{"formula": "MgCdSeTe", "sg": "R3m", "xc": "r2SCANh", "calculated bandgap [eV]": 2.00}
{"formula": "rhombohedral GeSn8C", "sg": "R3m", "xc": "DFT (LDA)", "DOS near EF (about ±0.2 eV) [states/eV per atom]": 0.199}
{"formula": "Ni4MgIn5Sn2", "sg": "P-42m", "xc": "PET-OMat-S (machine-learned potential)", "GH [GPa]": 31.94, "E_VRH [GPa]": 83.89, "max. Γ phonon freq. (computed cell) [cm⁻¹]": 220.0, "mixing energy relative to Ni4Mg3In5 and Ni4In5Sn3 in the P-43m structure [meV/atom]": -2.761, "ν_VRH": 0.313, "polycrystalline P-wave velocity [km/s]": 3.985}
{"formula": "cubic IrMnTe", "sg": "F-43m", "xc": "MACE-MPA-0 (machine-learned potential)", "atomic volume [Å3/atom]": 19.3}
{"formula": "monoclinic ordered Sn0.5Si0.5O2", "sg": "P2/c", "xc": "TASK", "calculated bandgap [eV]": 4.47}
{"formula": "orthorhombic ordered K0.5Li2.5H2At", "sg": "C222", "xc": "DFT-PBEsol", "lowest zone-centre optic mode frequency (negative when imaginary) [cm⁻¹]": -190.7, "average electronic part of the relative permittivity": 4.699, "polarization-averaged long-wavelength refractive index": 2.168}
{"formula": "orthorhombic AgNi5", "sg": "Cmmm", "xc": "r2SCAN+rVV10", "magnetic moment per atom [μB per atom]": 0.57}
{"formula": "In2GaTe3", "sg": "P-3m1", "case": "+2% biaxial strain in the (0001) plane, other dimensions held", "xc": "SCAN", "calculated bandgap [eV]": 0.00}
{"formula": "hexagonal BeNaP", "sg": "P-6m2", "xc": "DFT (LDA)", "atomic volume [Å3/atom]": 16.5}
{"formula": "cubic Sn6SiO8", "sg": "F-43m", "xc": "DFT-PBEsol", "GH [GPa]": 21.35, "E_VRH [GPa]": 54.92, "elastic tensor component C11 [GPa]": 61.70, "elastic tensor component C12 [GPa]": 33.39, "elastic tensor component C44 [GPa]": 28.12}
{"formula": "SnReS3Se", "sg": "P3m1", "xc": "r2SCAN+D3(BJ)", "density [g/cc]": 6.374, "average nearest-neighbor distance [Å]": 2.510, "a-axis lattice constant [Å]": 3.453, "length of lattice vector c [Å]": 12.11, "average distance from the Sn site to its 6 nearest neighbors [Å]": 2.569}
{"formula": "half-Heusler TiCoSb", "sg": "F-43m", "xc": "DFT-r2SCAN", "calculated bandgap [eV]": 1.18}